At the PBEsol on HSE06 geometries level, a substitutional iridium impurity at the gallium site (Ir(Ga)) in InGaZnO4 (indium gallium zinc oxide) (P2/m) (Ga and Zn ordered in rows, charge +3, spin 1/2, about Cs symmetry, nucleus: In with 6 O at 2.12 to 2.31 Å, 3.71 Å from the atom with the most spin, mean of 2 alike) (remark: the isotropic part lacks core polarization) shows an A_iso(¹¹⁵In) of -17.7 MHz and a ¹¹⁵In dipolar hyperfine coupling T (A∥ = A_iso + 2T) of 2.68 MHz.
According to PBEsol on HSE06 geometries, the oxygen–oxygen complex (O(i)–O(i)) in bixbyite diindium trioxide (Ia-3) (charge +1, spin 1/2, about C1 symmetry, nucleus: In with 5 O at 2.06 to 2.20 Å, 3.02 Å from the atom with the most spin) (remark: the isotropic part lacks core polarization) has an A_iso(¹¹⁵In) of -33.2 MHz and a ¹¹⁵In dipolar hyperfine coupling T (A∥ = A_iso + 2T) of 3.24 MHz.